DFT results

Compound	System	Functional	Remark	Result
parallel H-MoTe2 bilayer switching from AbA BcB to AbA CaC stacking by interlayer sliding	at +1% biaxial strain, sites lettered from the bottom, anions in capitals	optB86b-vdW	not checked against measurements	in-plane lattice parameter a constrained to the monolayer value with the stated strain applied 3.554 Å; change in the electrostatic potential rise from the vacuum below to the vacuum above 123.8 mV; magnitude of ΔP_2D/2 on switching (out-of-plane dipole per unit area) 0.548 pC/m; second-order 2D elastic constant C11 of a single sheet 82.7 N/m; second-order 2D elastic constant C12 of a single sheet 18.8 N/m
3-layer stack of α-In2Se3 (fourfold side down) in AbBcA BcCaB CaAbC stacking	sites lettered from the bottom, anions in capitals	rev-vdW-DF2	not checked against measurements	lattice parameter fixed to that of the isolated monolayer 4.057 Å